Calculated properties

We ran r²SCAN+rVV10 on monoclinic B₃PAsSb (Cm) (remark: doubtful: it includes the strain energy of another functional's geometry) and found that its formation enthalpy is -0.03 eV per atom.

When tetragonal ZrTi₂B₂ (I4/mmm) is calculated with TM, the formation enthalpy is -0.53 eV per atom.

When trigonal AuAgF₆ (P312) is calculated with r²SCAN+SOC, the formation enthalpy is -1.23 eV per atom.

We ran SCAN on tetragonal Mg₂CdZnO₄ (P4̄m2) and found that its formation enthalpy is -2.16 eV per atom.

We ran HSE06 on tetragonal Na₂RbPS₄ (I4̄2m) (remark: doubtful: it includes the strain energy of another functional's geometry) and found that its formation enthalpy is -1.02 eV per atom.

We ran PBEsol on tetragonal Ca₃Cd₂Al (P4/mmm) and found that its formation enthalpy is -0.30 eV per atom.

We ran r2SCAN on rhombohedral Co₂NiCu₃Sn₆ (R3̄) and found that its formation enthalpy is 0.01 eV per atom.

We ran r2SCAN on orthorhombic Na₂H₂I₃Br (Fmm2) and found that its formation enthalpy is -0.86 eV per atom.

When tetragonal YLuPSbO₈ (I4̄m2) is calculated with PBEsol, the formation enthalpy is -2.66 eV per atom.

When orthorhombic TaTiV₂N₄ (Pmm2) is calculated with r²SCAN+SOC, the formation enthalpy is -1.38 eV per atom.

We ran SCAN on Au2GeSiS4 (Fmm2) and found that its formation enthalpy is -0.23 eV per atom.

When orthorhombic Zr₂V₂SnGe (Imma) is calculated with r2SCAN, the formation enthalpy is -0.52 eV per atom.

When rhombohedral AuRhSe₂ (R3̄m) is calculated with rSCAN (remark: doubtful: it includes the strain energy of another functional's geometry), the formation enthalpy is -0.36 eV per atom.

When rhombohedral Ta₂W₅ (R3̄m) is calculated with HSE06 (remark: doubtful: it includes the strain energy of another functional's geometry), the formation enthalpy is -0.10 eV per atom.

When cubic LiAg₃ZrSe₄ (P4̄3m) is calculated with r²SCAN+SOC, the formation enthalpy is -0.80 eV per atom.

When orthorhombic Ti₃Ru (Immm) is calculated with HSE06, the formation enthalpy is -0.50 eV per atom.